{"compound": "ScSiTe3", "space_group": "No. 162", "system": "Sb-for-Te substitution", "method": "r2SCAN+rVV10 with HSE06 band edges", "number of unpaired electrons in the 0 charge state": 1, "number of unpaired electrons in the -1 charge state": 0.00}
{"compound": "BaCuScS3", "space_group": "No. 63", "system": "(100) surface, top layer BaCuScS3, then BaCuScS3, from the bulk band edges", "method": "r2SCAN", "IP [eV]": 4.02}
{"compound": "L12 VPd3", "system": "(111) surface, top layer VPd3, then VPd3", "method": "r2SCAN", "E_vac − EF [eV]": 4.70}
{"compound": "Ac3Si2S8I", "space_group": "No. 15", "system": "missing Si atom, growth conditions most conducive to defect formation", "method": "r2SCAN+rVV10 with HSE06 band edges", "remark": "further charges may be stable", "ΔEf(q = -2) with the Fermi energy at the VBM [eV]": 6.35, "ΔEf(q = -3) with the Fermi energy at the VBM [eV]": 9.26, "ΔEf(q = -4) with the Fermi energy at the VBM [eV]": 11.50}